Computed values

NbAgKCsS4 in C2/c, no. 15 by r2SCAN+rVV10 => mass per unit volume 3.56 g cm⁻³, energy above the lowest-energy combination of other phases -2 meV atom⁻¹, cohesive energy of the solid 4.18 eV/atom